Calculated properties

crystal	symmetry	case	method	remark	result
one Nb atom on defect-free freestanding single-layer 1H-WSe₂	-	-	RPBE on r2SCAN+rVV10 geometries	not checked against measurements; a trap on the path costs more to leave; assumes that the spin changes freely	through-plane migration barrier across the sheet from the landing site 0.75 eV
H-terminated Si(110) (apart from the reaction site)	-	band of the Si-H stretch of SiH bonded to Ge and two Si (one mode per cell) at the reacting site after the step Cl* + H* → HCl(g) (at two bonded surface atoms (Ge-Cl and Ge-H)), supercell cross-section 1.3 nm²	PBEsol	not checked against measurements; the product may have lower forms; rough, from few k-points	IIR per cell (in-plane, x + y) 77 km/mol
bare W(100)	-	one impact of a neutral 25 eV He atom, incident along the normal, on a line that passes 1.87 Å from W at the top and 0.60 Å from W 1.5 Å below the top, slab at 0 K	r2SCAN molecular dynamics	not checked against measurements; one trajectory, not a mean	number of unhealed bond breaks in the slab 0.00
a-HfO₂ (6.7 OH/nm²)	-	tetrakis(dimethylamido)hafnium adsorbed on a full inhibitor layer of ethanethiol (bound by EtSH + OH* → C2H5S* + H2O; 3.3 per nm²), less one molecule per cell,, 1.19 nm² periodic slab, gas held at 10 Pa	transition-state theory on optB88-vdW//r2SCAN+rVV10	not checked against measurements; one patch of a glass that a learned potential made; with estimated vibrations	log10 of the equilibrium fractional coverage of the molecular (non-dissociated) precursor state at 250 °C, ignoring its reactions -1.7
clean RuAl(110)	-	recoil ejection of Al from the surface, kick along the outward normal to the Al atom, which has 6 Al-Ru and 4 Al-Al bonds to the surface and lies 0.01 Å below the highest atom, 1.00 nm² cell at 0 K	PBEsol on r2SCAN geometries	not checked against measurements	vertical dissociation energy for removing a neutral aluminum atom at fixed geometry 7.46 eV
H-containing amorphous SiBCN (8 at.% H, simulated as Si₂₈B₂₄N₅₄C₈H₁₀)	-	reaction Si-N + HF → Si-F + H-N of one molecule with one Si-N bond, one representative scissile bond of 1.67 Å making angles of 124° and 140° at N, first shells: 3 N and 1 C around the attacked Si, 3 Si around the leaving N	PBE0-D3(BJ) on r2SCAN+rVV10 geometries	the glass is a bond-switching model; this glass's gap and easiest reactions may be those of defects; the molecule falls apart with no barrier; the attacked bond doesn't fully break	calculated product-state energy gap of the cell at the Gamma point 3.85 eV
HfCl4 adsorbed on α-quartz SiO2(0001) with 9.7 F per nm²	-	coverage 0.70 per nm², intact	r2SCAN+rVV10	-	deformation energy of the surface 0.05 eV; ΔE_def of the adsorbate 0.12 eV; interaction energy of adsorbate and substrate frozen in their adsorbed geometries -0.64 eV; dispersion component of the adsorption energy from the nonlocal correlation functional -0.31 eV; change in zero-point energy upon adsorption 0.01 eV; highest harmonic wavenumber of the adsorbate 393 cm⁻¹
gaseous InH2(iPr)⁺	-	doublet, cation of: dihydrido(isopropyl)indium	ωB97X-D3(BJ)	-	stockholder (Hirshfeld) charge on In 0.74 e; q_Hirshfeld of each terminal H on the central In -0.06 e; total Hirshfeld charge of the CH(CH₃)₂ moiety 0.37 e; unpaired spin population on indium from Hirshfeld analysis 0.17; Hirshfeld spin population on each terminal H atom bonded to the central In 0.03; Hirshfeld spin population on the isopropyl ligand 0.77
ordered Sc₀.₁₂₅Al₀.₈₇₅N	Cm	C incorporated on the N sublattice, ordered alloy, Wyckoff 4b, NN: 3 Al + 1 Sc, d_avg = 1.91 Å, growth limit of lowest defect formation energy, Δμ(C) = 0 eV, Δμ(N) = -2.67 eV vs. elements	r2SCAN with HSE06 band edges	the host itself is unstable; the chemical potentials are unsure; an unsure finite-size correction; not checked against measurements	formation energy in the +4 charge state with the Fermi level at the valence band maximum -1.11 eV; formation energy in the +3 charge state with the Fermi level at the valence band maximum -0.54 eV
amorphous InGaZnO4 (cooled at 3 K/ps)	-	Zn atom (neighbours O at 1.90, 1.93 and 2.04 Å; H at 1.71 Å; nearest metal Zn at 2.79 Å; 1.71 Å from the defect) at interstitial H (charge 0; as H on metal; nearest metals Zn at 1.7 Å, Zn at 1.7 Å, Ga at 2.8 Å, In at 3.1 Å and In at 3.2 Å)	r²SCAN	a learned potential made the glass; the structure isn't a minimum in HSE06; this form is never the stable one in HSE06	Ns↑ − Ns↓ in the atom's PAW sphere 0.001 electrons; l = 1 projected spin population in the atom's PAW augmentation sphere 0.021 electrons; on-site d spin population (PAW sphere) 0.039 electrons
ordinary Hf–O bond in the vicinity of the interface of amorphous HfO₂ on amorphous SiO₂	-	2.1 Å into the amorphous HfO2 from interface 1, total charge 0, reaction: among the atoms of Hf-O + NH3, a step that breaks Hf-O, Hf-O, Hf-O, Hf-O, Hf-O, Hf-O, Hf-O and N-H and forms Hf-O, Hf-N, Hf-O and O-H	HSE06	one path at one site in one model; an end point may not be fully relaxed; not checked against measurements	reaction energy ΔEr (EFS − EIS) 2.48 eV
amorphous GaZnO_x (Ga/Zn = 1/5)	-	Zn atom (bonded to 4 O; to 5 O without the defect; 3.99 Å from the defect) at an O vacancy (charge +2; the missing O was bonded to 4 Zn; nearest metals Zn at 1.9 Å, Zn at 2.4 Å, Zn at 2.7 Å, Zn at 2.8 Å and Ga at 3.1 Å)	LAK on r2SCAN geometries	such values missed their lab check; a learned potential made the glass; includes a lasting rearrangement of the glass; the sign means little, as η is near 1	C_Q (e²qQ/h) of ⁶⁷Zn 20.9 MHz
clean Ru(0001)	-	ordered monolayer of the thiol C12H23F3S (R-SH → RS* + ½ H2, R = 12,12,12-trifluorododecyl)	rev-vdW-DF2	this kind of calculation missed its lab check	optimal packing density among 3.17, 3.97 and 4.54 (lowest energy per molecule) 3.17 molecules/nm²
a parallel bilayer of WSe2 sliding from AbA BcB to AbA CaC stacking	-	under a vertical pressure of 2 GPa, sites lettered from the bottom, anions in capitals	optB86b-vdW	not checked against measurements	a (constrained to the monolayer lattice constant aML) 3.297 angstrom; change in the electrostatic potential offset (upper vacuum plateau minus lower) 153.1 mV; reversible 2D polarisation P⊥ (half the absolute change in perpendicular dipole moment per unit area) 0.678 pC/m; 2D elastic tensor component C11 of one layer 125.7 N/m; 2D elastic tensor component C12 of one layer 22.8 N/m
the gas-phase reaction Si(allyl)H3 → SiH3 + allyl	-	-	a collision-limit estimate on ωB97M(2)//PBE0-D3(BJ)	not checked against measurements	log₁₀ of the upper-bound high-pressure-limit rate coefficient in s⁻¹ at 200 °C -15.9; log₁₀ of the upper-bound high-pressure-limit rate coefficient in s⁻¹ at 300 °C -10.0; log₁₀ of the upper-bound high-pressure-limit rate coefficient in s⁻¹ at 400 °C -5.9
fluorine-doped silicate glass (SiOF) with 7 at% F (Si₃₆F₈O₆₈ supercell)	-	one Cl2 molecule, bottleneck of one cell, ring = 11 Si + 11 O, d(bottleneck center–nearest atom) = 2.14 Å in the unperturbed host, guest–host d_min = 2.73 Å for Cl···O	r2SCAN on r2SCAN+rVV10 geometries	not checked against measurements; the glass is a bond-switching model	gas permeation barrier, taken as the maximum insertion energy along the easiest path through the glass with respect to the free gas 1.84 eV; diffusion activation energy ED (maximum along the most favourable pathway through the glass, measured from the most stable site) 1.97 eV
16-formula-unit anatase TiO₂ cell containing 2 Y_Ti and 1 oxygen vacancy (V_O)	-	lowest in energy of the arrangements tried, cell shape and volume relaxed, space group P1, parent anatase cell axes with a ≤ b	PBEsol	the same calculation in PBEsol on the r2SCAN+rVV10 structure missed its lab check; the anatase cell is probably only metastable	optical relative permittivity parallel to a 6.13; electronic dielectric constant ε∞ along b 5.83; cc component of the high-frequency dielectric tensor ε∞ 5.60
w-Ga₀.₇₅Sc₀.₂₅N:Y with Y at 8.33% of cation sites	-	zero external stress, random alloy modelled by one Ga₃₂Sc₁₂Y₄N₄₈ SQS	LDA	the same calculation in r2SCAN+rVV10 missed its lab check	high-frequency dielectric constant perpendicular to the c axis 6.26; out-of-plane optical dielectric constant (parallel to c) 6.41
Cu	Fm-3m	Cl-S pair (Cl on Cu's site and S on Cu's site), 108-site supercell, 4.62 Å apart, on lattice sites 4.37 Å apart, sharing 2 host neighbours	r²SCAN	-	shortest S-Cu interatomic distance 2.52 angstrom; distance of the sulfur atom from its nominal lattice position 0.07 angstrom
bare TiN(100)	-	surface Ti atom (bonded to 5 N, and to C of the adsorbate; 0.1 Å above the adsorbate-free surface's top heavy atom) beside intact adsorbed pyridine, coverage 0.86 per nm²	r2SCAN ΔSCF on r2SCAN+rVV10 geometries	its lab check passed, but had no case like this	Ti 2p3/2 CLS relative to the substrate component 0.29 eV; initial-state Ti 2p3/2 chemical shift referenced to the substrate signal 0.29 eV; final-state contribution to the Ti 2p3/2 core-level shift relative to the substrate peak 0.00 eV
hydroxyl-terminated α-Al₂O₃(0001) at a bridging OH coverage of 15.3 nm⁻²	-	F atom (bonded to Si; accepting an H bond from O; one of 2 alike) of intact adsorbed SiF2, 0.73 nm⁻² coverage	HSE06 ΔSCF on r2SCAN+rVV10 geometries	not checked against measurements	F 1s core-level shift with respect to Si-bound F in gaseous SiF₂ -3.28 eV
Hf₀.₅Zr₀.₅O₂:Yb (6.25 cat%) in the monoclinic P21/c phase with compensating V_O on 1.56% of sites	-	zero external stress, random alloy modelled by one Hf₁₅Zr₁₅Yb₂O₆₃ SQS	HSE06	not checked against measurements	minimum pseudocubic lattice parameter 5.159 angstrom; intermediate pseudocubic lattice constant 5.190 angstrom; longest pseudocubic lattice parameter 5.325 angstrom
wurtzite GaN with Ca on 8.33% of the cation sites and Hf on 8.33% of the cation sites	-	(0001) film at +2% biaxial strain, one quasi-random Ga40Ca4Hf4N48 cell	r2SCAN+rVV10	this method missed its lab check	high-frequency dielectric constant perpendicular to the c axis 5.78; out-of-plane optical dielectric constant (parallel to c) 5.86
w-AlN:Sc with Sc at 41.7% of cation sites	-	zero external stress, random alloy modelled by one Al₂₈Sc₂₀N₄₈ SQS	PBEsol	the same calculation in r2SCAN+rVV10 missed its lab check; functionals disagree widely	squared thickness-mode coupling factor k_t² 34.2 %
neutral Sr atom interacting with a neutral Tc atom in vacuum	-	putative electronic ground state	scalar-relativistic r2SCAN	-	E_HOMO at R = 2.2 Å -3.51 eV; E_HOMO at R = 2.4 Å -3.49 eV
freestanding Hf₀.₅Zr₀.₅O₂ membrane with (111) faces and 8 cation layers, derived from the polar oIII polymorph (Pca2_1)	-	polar axis: c, ordering: alternate Hf and Zr planes, adsorbates: none	r2SCAN on r2SCAN+rVV10 geometries	not checked against measurements	energy of the uncleaved crystal above the bulk monoclinic phase (space group P21/c) 54.6 meV per cation; ΔE_vac (P+ surface minus P− surface) -3.12 eV
gas-phase EI fragmentation CHCl₂I + e⁻ → [CHClI]⁺ + Cl + 2e⁻	-	-	r2SCAN-D4//ωB97X-D3(BJ)	-	thermochemical onset at 0 K 11.00 eV
Zr-doped InGaZnO₄ (R3m, 25% of In sites substituted, 3.1×10²¹ cm⁻³)	-	crystalline, separate Ga and Zn layers, periodic dopants (q = 0), undoped r2SCAN cell, w/o SOC	HSE06 on r2SCAN geometries	not checked against measurements	doping-induced valence band edge shift (aligned at the host cores) -0.024 eV; band-unfolding weight of the VBM state 98 %; atom-projected weight of Zr at the valence band edge EV 0.1 %; change in CBM energy due to doping, with the host atom cores as reference -0.092 eV; unfolded weight at the conduction band edge Ec 94 %; Zr share of the CB edge 1.7 %
antiparallel 2L HfS₂ at the AbC AcB → AbC BaC sliding midpoint	-	stacking listed bottom to top, anions in uppercase	HSE06-D3(BJ) on r2SCAN+rVV10 geometries	not checked against measurements; sensitive to the layer spacing, which this method didn't relax	total energy relative to the AbC AcB stacking 18.30 meV per unit cell
Cu-decorated Σ5 (310)[001] symmetric tilt grain boundary in bcc Mo	-	substitutional (Mo replaced), solute loading 1.27 atoms per nm²	PBEsol + Landauer transport	the same calculation in r2SCAN missed its lab check on pure metals' clean boundaries; may not be converged	impurity-induced excess boundary resistance (resistance × area) 0.128 fΩ m²; resistance-area product 0.766 fΩ m²; mean reflection coefficient for electrons 49.2 %; Landauer–Büttiker conductance per unit area 0.6425 ×10¹⁵ S/m²
monolayer of NbOBr₂ isostructural with NbOI₂	-	at +1% biaxial strain, uniform polarization reversal at fixed lattice, at the transition state	r2SCAN+rVV10	not checked against measurements	distance from 6-fold coordinated niobium to the nearest oxygen atom 1.81 angstrom; longest Nb-O distance for 6-coordinate Nb 2.10 angstrom; distance from 6-fold coordinated niobium to the nearest bromine atom 2.59 angstrom; longest Nb-Br distance for 6-coordinate Nb 2.69 angstrom
product complex of the vapor-phase ligand redistribution HfF₄ + AlI₃ → HfF₃I + AlFI₂	-	2S+1 = 1	r2SCAN-D4//ωB97X-D3(BJ)	not checked against measurements	enthalpy relative to the separated reactants at 298 K -139.1 kJ/mol